DFT results

optB88-vdW run on NbRu [Pmmn] (remark: doubtful: it includes the strain energy of another functional's geometry) finished: formation energy = 0.07 eV/atom
r²SCAN run on Sr2Ir2SnSi [P4mm] finished: lattice constant a = 4.303 Å, lattice constant c = 7.773 Å, density = 8.152 g/cm³, mean distance to the nearest neighbour = 2.722 Å, mean distance from Sn to its 4 nearest neighbours = 2.683 Å